r2SCAN run on monoclinic IGZO (InGaZnO4) (P2/m), H at an interstitial site adjacent to a vacancy on the In sublattice, Ga and Zn ordered in rows, charge -2, Cs symmetry, local vibrational mode: the highest of 3, mainly a stretch of O-H finished: fractional contribution of the defect's hydrogen atom to the kinetic energy of the mode = 0.94, modal KE fraction (O neighbour, 0.98 Å from defect H) = 0.06
HISS run on Cl on O's site in amorphous In-Zn oxide (In:Zn = 1:1), at an O site originally bonded to Zn at 1.95 Å, In at 2.05 Å, In at 2.11 Å (remark: a learned potential made the glass; not checked against measurements; one site in one model; includes a lasting rearrangement of the glass) finished: (+/−) defect level below the bottom of the conduction band = -0.93 eV
r2SCAN+rVV10//rev-vdW-DF2 run on CH3NHC/Ru(0001) adsorption system (remark: the same calculation in rev-vdW-DF2 missed its lab check) finished: E_form (ref. CH4(g), NH3(g), H2(g)) = 1.28 eV
r2SCAN+rVV10 run on hydroxyl-terminated monoclinic HfO2(-111) with 2.3 terminal and 2.3 bridged OH per nm², band of the torsion of OH bonded to Hf (mixed with the motion of the slab's own bonds; one mode per cell) at the reacting site before the step O-H* + WF6 → O-WF5* + HF, in-plane cell area of 1.3 nm² (remark: less sure, as it couples to atoms that were held) finished: participation of the named motion in the band = 63 %